DFT results

Be2Zn2Te3S in Pm by DFT-LDA (remark: doubtful: it includes the strain energy of another functional's geometry) → alloy formation enthalpy from the Pmn21 parent compounds BeZnTe2 and BeZnS2 56.47 meV atom⁻¹